According to HSE06, complex of one oxygen vacancy and 2 hydrogen atoms near the a-ZrO<sub>2</sub>/a-Al<sub>2</sub>O<sub>3</sub> interface (0.1 Å into the amorphous Al2O3 from interface 1) (remark: one site in one model; a metastable level; the glass itself may hold the carrier; the passivant doesn't stay bonded at the defect; this method missed its lab check) has a trap energy E<sub>T</sub> − E<sub>V</sub> for the +3/+2 transition, with respect to the a-ZrO<sub>2</sub> valence band of 0.51 eV.